DFT results

We ran HISS on the fluorine-on-oxygen substitutional defect in InGaZnO4 (amorphous, 270 K/ps cooling) (where the host O had bonds of 1.80 Å to Ga and 2.16 and 2.17 Å to In, Fermi level at the bottom of the conduction band, with respect to 1/2 F2 and 1/2 O2) (remark: a learned potential made the glass; not checked against measurements; one site in one model; includes a lasting rearrangement of the glass) and found that its formation energy (charge +1) is -0.29 eV.
When Pt on Si's site next to S on Si's site in diamond cubic Si (space group Fd-3m) (charge 0, spin 1, about C3v symmetry, nucleus: Si with 4 Si at 2.36 Å, 5.94 Å from the atom with the most spin, mean of 6 alike) is calculated with r2SCAN on HSE06 geometries (remark: the ground state is unsure; sensitive to the k-mesh), the net spin on the atom (in its Voronoi cell) is 0.037 electrons.
We ran r2SCAN+rVV10 on octafluorocyclobutane adsorbed on bare Ni(111) (coverage 1.20 per nm², intact) and found that its net Bader charge on the adsorbate is -0.09 e, its work function change on adsorption is -0.25 eV and its magnitude of the adsorbate's Hirshfeld spin moment is 0.00 μB.
We ran HISS on an Ir substitutional on Ti (IrTi) in rutile titanium(IV) oxide (M_tot = 1 μ_B at q = 0, M_tot = 0 μ_B at q = -1) (remark: depends on the cell's size; the host also self-traps holes; such barriers missed their lab check, and real ones can be far lower) and found that its classical capture barrier from the configuration-coordinate curves (hole capture at charge -1) is 0.96 eV and its Marcus capture barrier (hole capture at charge -1) is 0.89 eV.